Calculations on the reaction Si-H* + HfCp(NMe2)3 → Si-NMe2* + HfH(C5H5)(NMe2)2 (HfCp(NMe2)3 = (cyclopentadienyl)tris(dimethylamido)hafnium) on α-cristobalite SiO2(101) slab with 4.9 Si-H terminations per nm² of surface (1.63 nm² supercell) with r2SCAN+rVV10 (remark: this method missed its lab check on barriers) yield an activation barrier (from the adsorbed state) of 0.71 eV and a transition-state energy (relative to the separated reactants) of 0.07 eV. Calculations on the reaction ZrCp(NMe2)3 → Zr(C5H5)(NMe2)2* + NMe2* (ZrCp(NMe2)3 = (cyclopentadienyl)tris(dimethylamido)zirconium) at a full inhibitor layer of butanethiol (bound by BuSH → C4H9S* + ½ H2; 5.6 per nm²), less one molecule per cell, on pristine TiN(100) (1.78 nm² supercell) with r2SCAN+rVV10 (remark: not checked against measurements; from a constrained structure, not a true saddle; its electronic state is in doubt; the inhibitors move aside, over an unknown barrier; the reference layer relaxed to a lower form) yield an activation barrier (from the adsorbed state) of 5.40 eV. Calculations on the reaction O-H* + SiH3Cl → O-SiH3* + HCl on amorphous HfO2 with 6.7 OH/nm² (1.19 nm² supercell) with HSE06-D3(BJ)//r2SCAN+rVV10 (remark: r2SCAN+rVV10 missed its lab check on barriers; a lower path may exist; one patch of a glass that a learned potential made; other bonds change too) yield an activation barrier (from the adsorbed state) of 1.03 eV and a transition-state energy (relative to the separated reactants) of 0.21 eV.